Calculated properties

At the LDA level, a (010)-oriented Sc6Ge2PTe3 surface (C2/m) (5.9 Å thick) shows a work function of 4.16 eV. At the HSE03 level, a (11-20)-oriented Co3Ni surface (R-3m) (3.7 Å thick) shows a work function of 4.04 eV. According to r²SCAN+SOC, CaLa4Ag5 (P4/mmm) has a density of states within about 0.4 eV of the Fermi energy of 0.868 states/eV per atom. According to revM06, Cs4RbCuSb2 (R-3m) has a computed energy band gap of 2.30 eV. At the PBEsol+DMFT level, a neutral vacant hydrogen site (Va_H) (site 2 of 3) in CoCNO2H5Cl2 (C2/c) (calculated in a cell of 48 atoms) shows a largest long-lived d-shell local moment in the paramagnetic state of 2.852 μ_B and a maximum short-time (τ = 0) d-shell moment of 2.878 μ_B. According to HSE, a (010)-oriented HgSn3SbP surface (P21/m) (6.0 Å thick) has a computed energy band gap of 0.00 eV. According to r²SCAN, a (110)-oriented CoSn4 surface (Ccce) (8.2 Å thick) has a density of states within about 0.2 eV of the Fermi energy of 0.616 states/eV per atom. At the HSE level, HfNb2WSi2 (Fmm2) shows a computed energy band gap of 0.00 eV. At the r²SCAN level, a bromine substitutional on selenium (Br_Se) in ordered ScSe0.2S0.8 (R-3m) (on 1 of 4 sublattice sites) shows an energy of substitution of 1.30 eV. At the N12-SX level, a (100)-oriented Au3InSb2 surface (I4/mmm) (7.9 Å thick) (remark: doubtful: it includes the strain energy of another functional's geometry) shows an E_surf of 0.63 J m⁻². According to LDA, Ge2Si5C5 (P3m1) has a density of states within about 0.4 eV of the Fermi energy of 0.107 states/eV per atom. At the GGA-PBEsol level, S substituting for O (5-fold site) in BaAl2O4 (P6322) (1 in 24) shows an energy of substitution of 3.37 eV. At the GGA-PBEsol level, BaNiGa3 (I4mm) (remark: without LO-TO splitting) shows a highest phonon wavenumber at q = 0 (without LO–TO splitting) of 196 1/cm. At the GGA-PBEsol level, a bismuth substitutional on selenium (Bi_Se) in ordered Cd0.25Hg0.75Se (I-42m) (on 1 of 16 sublattice sites) (remark: doubtful: it includes the strain energy of another functional's geometry) shows an energy of substitution of 1.59 eV. At the HSE level, V3Nb2Cr2 (C2/m) shows a density of states within about 0.4 eV of the Fermi energy of 0.774 states/eV per atom. At the MS1 level, a neutral selenium-on-sulfur antisite defect (Se_S) (site 3 of 3) in Ge8S3Se4Te (Pm) (pure-element reservoirs, 32-atom supercell) (remark: doubtful: it includes the strain energy of another functional's geometry) shows an E_f of 0.09 eV.